Y2Ag2Te [Amm2] was studied in HSE06, where its density of states within about 0.4 eV of the Fermi energy equals 0.712 states/eV per atom.
monoclinic In2AlMgSr2 [Cm, monoclinic] (+0.75% [010] uniaxial strain) was studied in HSEsol+SOC, where its density of states within about 0.2 eV of the Fermi energy equals 0.345 states/eV per atom, its E(ε) − E(0) equals 0.439 meV per atom and its longitudinal stress in uniaxial tension (+) or compression (−) equals 0.482 GPa.
cubic Ni3FeS4 [P-43m, cubic] was studied in PBEsol, where its lowest ω_opt(Γ) (< 0 if imaginary) equals 121.2 cm-1.
Within SevenNet-0 (machine-learned potential), YZrPb [P4/nmm] (remark: without LO-TO splitting) is found to have an ω_max(Γ) of 128 cm-1.
Sr4CoCuAg2N2 [I4/mmm] was studied in vdW-DF-cx, where its density of states within about 0.2 eV of the Fermi energy equals 0.498 states/eV per atom, its electron spin polarization in an energy window around E_F equals -18.90 % and its maximum local spin moment equals 1.018 μ_B.
Within r²SCAN, rhombohedral Sn2O3 [R-3, rhombohedral] is found to have a maximum zone-centre vibrational frequency of the computational cell of 648.4 cm-1.
Within r²SCAN, rhombohedral Zn2Cd2MgO5 [R3m, rhombohedral] (+1% (10-10) biaxial strain) (remark: without LO-TO splitting) is found to have an ω_max(Γ) of 621 cm-1.
cubic SnZr3O [Pm-3m, cubic] was studied in PET-OMat-S (machine-learned potential), where its atomic volume equals 18 Å³ per atom.
hexagonal BaCsCO3F [P-6m2, hexagonal] was studied in PBEsol (remark: doubtful), where its directionally averaged hole effective mass (harmonic mean) equals 4.653 m₀.
Within PET-OMat-S (machine-learned potential), TaZr3Ti2N6 [P-3m1] is found to have a Voigt–Reuss–Hill shear modulus of 127.7 GPa, an E_VRH of 329.2 GPa, an elastic stiffness constant C11 of 411.2 GPa, an elastic stiffness constant C12 of 160.6 GPa, an elastic stiffness constant C13 of 200.5 GPa and an elastic stiffness constant C33 of 394.7 GPa.
SrCaAl4O8 [Pm] was studied in HSE06, where its Voigt–Reuss–Hill shear modulus equals 91.90 GPa, its E_VRH equals 231.7 GPa, its maximum zone-centre vibrational frequency of the computational cell equals 727.5 cm-1, its alloy formation enthalpy from the P21/m parent compounds CaAl2O4 and SrAl2O4 equals 7.670 meV per atom, its ν_H equals 0.261 and its longitudinal sound velocity v_l (polycrystalline) equals 8.394 km s⁻¹.
orthorhombic Ga5ZnTi2 [Cmmm, orthorhombic] was studied in PET-MAD-S 1.6 (machine-learned potential), where its compression modulus equals 96 GPa.